Computed values

Crystal, System, Theory, Remark, "IIR per cell (in-plane, x + y) [km/mol]"
(0001) surface of β-Si3N4 bearing 6.0 NH2 and 6.0 NH per square nanometer, "band of the Si-N stretch of NH bonded to Ru and Si (one mode per cell) at the reacting site after the step N-H* + Ru(EtCp)(dmpd) → N-Ru(EtCp)* + Hdmpd (dmpd = 2,4-dimethylpentadienyl), 1.5 nm² per periodic cell", PBEsol, "not checked against measurements; the product may have lower forms; rough, from few k-points", 2.3